| formula | space group | functional | calculated G0W0 band gap [eV] |
|---|---|---|---|
| Rb2CaSnO4 | No. 57 | G₀W₀@r²SCAN | 5.05 |